Calculated properties

UCoBa₂O₆ (Fm-3m) / r²SCAN+U / degree of spin polarisation of a current flowing in the best direction: 0.0 % / max. AM spin splitting: 0.00 eV / mean altermagnetic spin-splitting energy ⟨ΔE⟩: 0.000 eV
CuLa₂PbO₆ (P2₁/c) / r2SCAN / degree of spin polarisation of a current flowing in the best direction: 0.0 % / max. AM spin splitting: 0.00 eV / mean altermagnetic spin-splitting energy ⟨ΔE⟩: 0.000 eV / energy by which the lowest altermagnetic ordering is favored over its best non-AM competitor: -5.4 meV per magnetic atom
RuAlO₄ (P2₁/c) / r²SCAN+rVV10 / degree of spin polarisation of a current flowing in the best direction: 0.0 % / max. AM spin splitting: 0.00 eV / mean altermagnetic spin-splitting energy ⟨ΔE⟩: 0.000 eV / energy by which the lowest altermagnetic ordering is favored over its best non-AM competitor: -7.6 meV per magnetic atom
VCrNiO₅ (C2/c) / r²SCAN+U / degree of spin polarisation of a current flowing in the best direction: 0.0 % / max. AM spin splitting: 0.00 eV / mean altermagnetic spin-splitting energy ⟨ΔE⟩: 0.000 eV / energy by which the lowest altermagnetic ordering is favored over its best non-AM competitor: -2.2 meV per magnetic atom
LiSrCaFeN2 (P42/m) / r2SCAN / degree of spin polarisation of a current flowing in the best direction: 0.0 % / max. AM spin splitting: 0.00 eV / mean altermagnetic spin-splitting energy ⟨ΔE⟩: 0.000 eV / energy by which the lowest altermagnetic ordering is favored over its best non-AM competitor: -1.4 meV per magnetic atom
CrVO4-type VPO₄ (Cmcm) / r²SCAN+U / degree of spin polarisation of a current flowing in the best direction: 0.0 % / max. AM spin splitting: 0.00 eV / mean altermagnetic spin-splitting energy ⟨ΔE⟩: 0.000 eV / energy by which the lowest altermagnetic ordering is favored over its best non-AM competitor: -2.2 meV per magnetic atom
CsMnFeF6 (Imma) / r²SCAN+U / degree of spin polarisation of a current flowing in the best direction: 0.0 % / max. AM spin splitting: 0.00 eV / mean altermagnetic spin-splitting energy ⟨ΔE⟩: 0.000 eV / energy by which the lowest altermagnetic ordering is favored over its best non-AM competitor: -9.0 meV per magnetic atom
TiBr₂F (P4₂/mmc) / r²SCAN+rVV10 / degree of spin polarisation of a current flowing in the best direction: 0.0 % / max. AM spin splitting: 0.00 eV / mean altermagnetic spin-splitting energy ⟨ΔE⟩: 0.000 eV / energy by which the lowest altermagnetic ordering is favored over its best non-AM competitor: -0.3 meV per magnetic atom
CsVTe2 (P4222) / r²SCAN+rVV10 / degree of spin polarisation of a current flowing in the best direction: 0.0 % / max. AM spin splitting: 0.00 eV / mean altermagnetic spin-splitting energy ⟨ΔE⟩: 0.000 eV / energy by which the lowest altermagnetic ordering is favored over its best non-AM competitor: -13.3 meV per magnetic atom
CdCl2-type NiCl2 (R-3m) / r²SCAN+U+rVV10 / degree of spin polarisation of a current flowing in the best direction: 0.0 % / max. AM spin splitting: 0.00 eV / mean altermagnetic spin-splitting energy ⟨ΔE⟩: 0.000 eV
CrCoCl₄ (P2₁2₁2) / r²SCAN+U+rVV10 / degree of spin polarisation of a current flowing in the best direction: 0.0 % / max. AM spin splitting: 0.00 eV / mean altermagnetic spin-splitting energy ⟨ΔE⟩: 0.000 eV / energy by which the lowest altermagnetic ordering is favored over its best non-AM competitor: -8.5 meV per magnetic atom
CoTl₂I₄ (P2₁/m) / r²SCAN+U+rVV10 / degree of spin polarisation of a current flowing in the best direction: 0.0 % / max. AM spin splitting: 0.00 eV / mean altermagnetic spin-splitting energy ⟨ΔE⟩: 0.000 eV
OsSr₃O₆ (P2₁/c) / r2SCAN / degree of spin polarisation of a current flowing in the best direction: 0.0 % / max. AM spin splitting: 0.00 eV / mean altermagnetic spin-splitting energy ⟨ΔE⟩: 0.000 eV / energy by which the lowest altermagnetic ordering is favored over its best non-AM competitor: -27.5 meV per magnetic atom
Cr₄BeZnS₈ (F-43m) / r2SCAN / degree of spin polarisation of a current flowing in the best direction: 0.0 % / max. AM spin splitting: 0.00 eV / mean altermagnetic spin-splitting energy ⟨ΔE⟩: 0.000 eV / energy by which the lowest altermagnetic ordering is favored over its best non-AM competitor: -25.9 meV per magnetic atom
2H-BaMnO3 (P63/mmc) / r²SCAN+U / degree of spin polarisation of a current flowing in the best direction: 0.0 % / max. AM spin splitting: 0.00 eV / mean altermagnetic spin-splitting energy ⟨ΔE⟩: 0.000 eV / energy by which the lowest altermagnetic ordering is favored over its best non-AM competitor: -1.3 meV per magnetic atom
MoBaO₃ (P4/mbm) / r²SCAN+U / degree of spin polarisation of a current flowing in the best direction: 0.0 % / max. AM spin splitting: 0.00 eV / mean altermagnetic spin-splitting energy ⟨ΔE⟩: 0.000 eV / energy by which the lowest altermagnetic ordering is favored over its best non-AM competitor: -131.6 meV per magnetic atom
ReCr₂O₆ (P4₂/mnm) / r²SCAN+U / degree of spin polarisation of a current flowing in the best direction: 0.0 % / max. AM spin splitting: 0.00 eV / mean altermagnetic spin-splitting energy ⟨ΔE⟩: 0.000 eV / energy by which the lowest altermagnetic ordering is favored over its best non-AM competitor: -19.4 meV per magnetic atom
Cr2TiO5 (Cc) / r²SCAN+rVV10 / degree of spin polarisation of a current flowing in the best direction: 0.0 % / max. AM spin splitting: 0.00 eV / mean altermagnetic spin-splitting energy ⟨ΔE⟩: 0.000 eV / energy by which the lowest altermagnetic ordering is favored over its best non-AM competitor: -6.4 meV per magnetic atom
CoMnO4 (I41md) / r2SCAN / degree of spin polarisation of a current flowing in the best direction: 0.0 % / max. AM spin splitting: 0.00 eV / mean altermagnetic spin-splitting energy ⟨ΔE⟩: 0.000 eV / energy by which the lowest altermagnetic ordering is favored over its best non-AM competitor: -6.6 meV per magnetic atom
Mn2As2O7 (C2/m) / r²SCAN+U / degree of spin polarisation of a current flowing in the best direction: 0.0 % / max. AM spin splitting: 0.00 eV / mean altermagnetic spin-splitting energy ⟨ΔE⟩: 0.000 eV
CrSeO₄ (Pm) / r2SCAN / degree of spin polarisation of a current flowing in the best direction: 0.0 % / max. AM spin splitting: 0.00 eV / mean altermagnetic spin-splitting energy ⟨ΔE⟩: 0.000 eV / energy by which the lowest altermagnetic ordering is favored over its best non-AM competitor: -6.6 meV per magnetic atom
CrMnCl₄ (Fdd2) / r²SCAN+U / degree of spin polarisation of a current flowing in the best direction: 0.0 % / max. AM spin splitting: 0.00 eV / mean altermagnetic spin-splitting energy ⟨ΔE⟩: 0.000 eV / energy by which the lowest altermagnetic ordering is favored over its best non-AM competitor: -1.6 meV per magnetic atom
CoSbO₄ (P2/c) / r²SCAN+U / degree of spin polarisation of a current flowing in the best direction: 0.0 % / max. AM spin splitting: 0.00 eV / mean altermagnetic spin-splitting energy ⟨ΔE⟩: 0.000 eV
WScO₄ (P2₁) / r²SCAN+U / degree of spin polarisation of a current flowing in the best direction: 0.0 % / max. AM spin splitting: 0.00 eV / mean altermagnetic spin-splitting energy ⟨ΔE⟩: 0.000 eV / energy by which the lowest altermagnetic ordering is favored over its best non-AM competitor: -33.6 meV per magnetic atom
MoNaF₆ (Fm-3m) / r2SCAN / degree of spin polarisation of a current flowing in the best direction: 0.0 % / max. AM spin splitting: 0.00 eV / mean altermagnetic spin-splitting energy ⟨ΔE⟩: 0.000 eV
FeSr₂O₃Br (P4/nmm) / r²SCAN+rVV10 / degree of spin polarisation of a current flowing in the best direction: 0.0 % / max. AM spin splitting: 0.00 eV / mean altermagnetic spin-splitting energy ⟨ΔE⟩: 0.000 eV
TiFeSiO₅ (C2/c) / r²SCAN+U / degree of spin polarisation of a current flowing in the best direction: 0.0 % / max. AM spin splitting: 0.00 eV / mean altermagnetic spin-splitting energy ⟨ΔE⟩: 0.000 eV / energy by which the lowest altermagnetic ordering is favored over its best non-AM competitor: -2.4 meV per magnetic atom
CrThSe3 (Pnma) / r2SCAN / degree of spin polarisation of a current flowing in the best direction: 0.0 % / max. AM spin splitting: 0.00 eV / mean altermagnetic spin-splitting energy ⟨ΔE⟩: 0.000 eV / energy by which the lowest altermagnetic ordering is favored over its best non-AM competitor: -13.5 meV per magnetic atom
MnO₃H₃ (P2₁2₁2₁) / r²SCAN+U+rVV10 / degree of spin polarisation of a current flowing in the best direction: 0.0 % / max. AM spin splitting: 0.00 eV / mean altermagnetic spin-splitting energy ⟨ΔE⟩: 0.000 eV / energy by which the lowest altermagnetic ordering is favored over its best non-AM competitor: -3.7 meV per magnetic atom
FeMo3S4 (P-1) / r2SCAN / degree of spin polarisation of a current flowing in the best direction: 0.0 % / max. AM spin splitting: 0.00 eV / mean altermagnetic spin-splitting energy ⟨ΔE⟩: 0.000 eV
InCo₃N (Pm-3m) / r2SCAN / degree of spin polarisation of a current flowing in the best direction: 0.0 % / max. AM spin splitting: 0.00 eV / mean altermagnetic spin-splitting energy ⟨ΔE⟩: 0.000 eV
Zr₂NiNaF₁₁ (C2/m) / r²SCAN+U / degree of spin polarisation of a current flowing in the best direction: 0.0 % / max. AM spin splitting: 0.00 eV / mean altermagnetic spin-splitting energy ⟨ΔE⟩: 0.000 eV